DFT-PBEsol predicts that the band of the Si-Cl stretch of Cl bonded to Si (one mode per cell) at the reacting site before the step H(g) + Cl* → HCl(g) (at a surface Si atom) on Cl/Si(110) (1.3 nm² surface cell) has a band position (harmonic approximation) of 545 cm^-1.
RPBE at r²SCAN's lattice gives C on Si's site next to S on O's site in alpha-quartz SiO2 (P3221) (charge 0, C1 symmetry, local vibrational mode: the 2nd highest of 3, in a phonon gap) (remark: its lab check passed, but had no case like this; may lie within the host's longitudinal optical band) a harmonic wavenumber ν̃ of 875 cm^-1.